- first saddle point along the reaction coordinate for In–P cleavage by OH⁻ in water (InP modeled as an In(OH)2(H2O)-PH2 cluster), 6 further explicit waters, etchant at 1 mol/L, hydrolysis; at this point: In-P breaks: ωB97M-V/SMD//B3LYP-D4 In-P Wiberg bond order (bond to the leaving group) 0.21, IAO-derived charge of the indium center 1.48 e, IAO charge on the leaving P -0.58 e